Within DFT (r2SCAN), the (310) facet of cubic sodium tungsten bronze (NaO₃W) is found to have a work function of 3.87 eV. Within DFT (r2SCAN), a (113)-oriented tetragonal AgPt₅Si surface in P4/mmm is found to have a work function of 5.23 eV. a (130)-oriented orthorhombic BaIn₂Pt surface in Cmcm was studied in DFT (r2SCAN), where its work function equals 3.37 eV. Within DFT (r2SCAN), a (100)-oriented tetragonal GeIn₄S₃ surface in I4/mmm is found to have a work function of 4.21 eV. Within DFT (r2SCAN), the (100) surface of MnFeP2 in Pmc21 is found to have a work function of 5.07 eV. The (01-13) surface of AgSn2Te3 in P-3m1 was studied in DFT (r2SCAN), where its work function equals 4.80 eV. Within DFT (r2SCAN), a (116)-oriented tetragonal Ir₂ScSi₂ surface in I4/mmm is found to have a work function of 4.38 eV. a (110)-oriented triclinic Fe₁₃Ge₂ surface in P1̄ was studied in DFT (PBEsol), where its work function equals 4.22 eV. Within DFT (r2SCAN), a (011)-oriented orthorhombic CuFe₂Ge₂ surface in Pmma is found to have a work function of 4.80 eV. Within DFT (r2SCAN), the (110) surface of K2SiN2 in Ibam is found to have a work function of 1.63 eV. a (201)-oriented tetragonal As₂Ni₄Y surface in P4₂/mnm (spin-restricted) was studied in DFT (r2SCAN), where its work function equals 4.15 eV. Within DFT (r2SCAN), a (101̄0)-oriented C40 Si₂Ta surface in P6₄22 is found to have a work function of 4.02 eV. Experiment gives Si2Ta (P6222) a work function of 4.71 eV (298 K). Within DFT (r2SCAN), a (010)-oriented monoclinic InPt surface in C2/m is found to have a work function of 4.60 eV. The (10-14) surface of GdZnGe in P63/mmc was studied in DFT (r2SCAN), where its work function equals 3.85 eV. Within DFT (r2SCAN), a (101)-oriented orthorhombic CaN₃Ti₂ surface in Immm is found to have a work function of 2.63 eV. Within DFT (r2SCAN), a (010)-oriented orthorhombic Mn₂Pd₅Sn surface in Pbam is found to have a work function of 4.67 eV. a (310)-oriented tetragonal MnTl₃ surface in P4₂/mnm was studied in DFT (r2SCAN), where its work function equals 3.75 eV. Within DFT (r2SCAN), a (010)-oriented orthorhombic Fe₂MnSn₃ surface in Cmmm is found to have a work function of 4.36 eV. Within DFT (r2SCAN), a (100)-oriented tetragonal Fe₇Ga surface in I4/mmm is found to have a work function of 4.76 eV. a (203̄)-oriented monoclinic BaN₂ surface in C2/c was studied in DFT (PBEsol), where its work function equals 2.14 eV. Within DFT (r2SCAN), the (131) surface of Ho6NiSe5 in C2/m (no spin) is found to have a work function of 3.02 eV. Within DFT (r2SCAN), a (111)-oriented tetragonal MnSn₂ surface in I4/mcm is found to have a work function of 4.15 eV. The (010) surface of Zr2Ni3Ga5 in Cmc21 (no spin) was studied in DFT (r2SCAN), where its work function equals 4.60 eV. Within DFT (r2SCAN), a (100)-oriented orthorhombic Pt₄V surface in Cmmm is found to have a work function of 5.10 eV.